Computed values

When the (10-10) facet of stillwellite-type BaBPO5 (a half layer of O termination above a half layer of O and BaP) is calculated with r2SCAN, the outer atoms move out from slab middle (O) is -0.14 Å. We ran r2SCAN+U on the (0 0 1) facet of triclinic Rb2Ni(H2P2O7)2·2H2O (P-1, No. 2) (O termination above HO) and found that its outer atoms move out from slab middle (O) is -0.01 Å. When the (0 1 0) facet of monoclinic RbFeP2O7 (P21/c, No. 14) (a half layer of O termination above O, O, O, FePO, P, Rb, O, O, O, O, Rb, P, FePO, O, O, O and 2 O) is calculated with r2SCAN+U, the outer atoms move out from slab middle (O) is 0.19 Å. We ran r2SCAN on the (1 0 2) facet of tetragonal CePdGa6 (P4/mmm, No. 123) (Ga termination above Ga and Ga) and found that its outer atoms move out from slab middle (Ga) is -0.46 Å. When the (1 1 0) facet of orthorhombic Na5MnO4 (Pmn21, No. 31) (Na termination above Na and O) is calculated with r2SCAN+U, the outer atoms move out from slab middle (Na) is 0.50 Å. When the (11-20) facet of rhombohedral ZnIn4P4S (R3m, No. 160) (ZnIn4P4S termination above ZnIn4P4S) is calculated with r2SCAN+rVV10, the outer atoms move out from slab middle (Zn) is -0.69 Å, the outer atoms move out from slab middle (P) is 0.28 Å and the outer atoms move out from slab middle (S) is -0.29 Å. When the (11-1) surface of monoclinic HfO2 (P21/c) (ending in O over O and O) is calculated with r2SCAN, the outer atoms move out from slab middle (O) is 0.00 Å. We ran r2SCAN+rVV10 on the (0 0 1) facet of tetragonal K4Ru2OCl10 (I4/mmm, No. 139) (a half layer of K termination above Cl) and found that its outer atoms move out from slab middle (K) is -0.45 Å. When the (0 1 0) facet of monoclinic C4H6Mn2O6 (P21/c, No. 14) (O (out of H2O) termination above 2 H (out of H2O), O, C, Mn, C, HO, HO, C, Mn, C, O, H2O, H2O and O) is calculated with r2SCAN+U+rVV10, the outer atoms move out from slab middle (O) is -0.81 Å. When the (10-10) facet of hexagonal Tm6CoBi2 (P-62m, No. 189) (Tm termination above Bi) is calculated with r2SCAN+rVV10, the outer atoms move out from slab middle (Tm) is -0.25 Å. We ran r2SCAN on the (1 0 0) facet of orthorhombic Sc3P2 (Pnma, No. 62) (Sc termination above ScP) and found that its outer atoms move out from slab middle (Sc) is -0.35 Å. We ran r2SCAN on the (0 0 1) facet of tetragonal K3Cu2F7 (I4/mmm, No. 139) (F termination above K) and found that its outer atoms move out from slab middle (F) is -0.01 Å. We ran r2SCAN on the (101) surface of Sc2RuAu (P4/mmm) (ending in half a plane of Ru over Sc) and found that its outer atoms move out from slab middle (Ru) is -0.40 Å. When the (0 0 1) facet of orthorhombic Gd2Ni2In (Cmmm, No. 65) (a half layer of Gd termination above Ni2In) is calculated with r2SCAN, the outer atoms move out from slab middle (Gd) is -0.21 Å. When the (110) surface of Rb2PdI6 (Fm-3m) (ending in 2 I over Rb2PdI2) is calculated with r2SCAN+rVV10, the outer atoms move out from slab middle (I) is -0.04 Å. We ran r2SCAN on the (100) surface of Y3Rh2Si3 (Cmcm) (ending in Y3Rh2Si3 over Y3Rh2Si3) and found that its outer atoms move out from slab middle (Y) is -0.06 Å and its outer atoms move out from slab middle (Rh) is -0.17 Å. We ran r2SCAN+U+rVV10 on the (0 0 1) facet of monoclinic TiCl3 (C2/c, No. 15) (3 Cl termination above 2 Ti, pattern: 1 of 2 that end so) and found that its outer atoms move out from slab middle (Cl) is 0.02 Å. When the (10-10) facet of trigonal Cs2HfF6 (P-3m1, No. 164) (Cs termination above F) is calculated with r2SCAN, the outer atoms move out from slab middle (Cs) is -0.19 Å. When the (100) surface of K2V3O8 (P4bm) (ending in K over O and VO) is calculated with r2SCAN+U, the outer atoms move out from slab middle (K) is -1.37 Å. We ran r2SCAN on the (0 1 1) facet of orthorhombic Rb2BiMoO4(PO4) (Ibca, No. 73) (Rb termination above BiO) and found that its outer atoms move out from slab middle (Rb) is -0.40 Å. We ran r2SCAN on the (1 0 3) facet of tetragonal Y3ZnAl2 (P4/mmm, No. 123) (Y3ZnAl2 termination above Y3ZnAl2) and found that its outer atoms move out from slab middle (Al) is -0.16 Å and its outer atoms move out from slab middle (Zn) is -0.08 Å. When the (010) surface of C14H13AgBF4N5 (P-1) (ending in H (out of HF) over F, F (out of HF) and H) is calculated with r2SCAN+rVV10, the outer atoms move out from slab middle (H) is 0.04 Å. We ran r2SCAN on the (101) surface of La3Pd5Si (Imma) (ending in half a plane of Pd over La) and found that its outer atoms move out from slab middle (Pd) is -0.33 Å. We ran r2SCAN on the (10-11) surface of HoOF (R-3m) (ending in F over Ho) and found that its outer atoms move out from slab middle (F) is 0.03 Å. When the (1 0 -1) facet of monoclinic ordered AuIn0.5Ga0.5 (P21/m, No. 11) (a half layer of Ga termination above Au) is calculated with r2SCAN, the outer atoms move out from slab middle (Ga) is -0.13 Å. When the (1 1 1) facet of cubic Cs2GeCl6 (Fm-3m, No. 225) (Cs termination above 3 Cl) is calculated with r2SCAN+rVV10, the outer atoms move out from slab middle (Cs) is -0.06 Å. We ran r2SCAN on the (10-1) surface of Cu(IO3)2 (P21) (ending in O (out of IO) over O, I (out of IO) and IO) and found that its outer atoms move out from slab middle (O) is -0.98 Å. When the (0 0 1) facet of tetragonal HfTaSn (I4/mmm, No. 139) (Hf termination above Sn) is calculated with r2SCAN, the outer atoms move out from slab middle (Hf) is -0.33 Å. We ran r2SCAN on the (0 0 1) facet of orthorhombic NiPt3 (Cmmm, No. 65) (a half layer of NiPt termination above 2 Pt) and found that its outer atoms move out from slab middle (Ni) is -0.34 Å and its outer atoms move out from slab middle (Pt) is -0.16 Å. We ran r2SCAN+rVV10 on the (1 0 -1) facet of monoclinic PdTe5 (P2/m, No. 10) (a half layer of Te termination above Te and PdTe2) and found that its outer atoms move out from slab middle (Te) is -0.25 Å. When the (001) surface of Sr2PdO3 (Immm) (ending in O over Sr) is calculated with r2SCAN, the outer atoms move out from slab middle (O) is -0.01 Å. We ran r2SCAN+rVV10 on the (0 0 1) facet of orthorhombic SnBrCl (Pnma, No. 62) (Br termination above Sn) and found that its outer atoms move out from slab middle (Br) is 0.10 Å.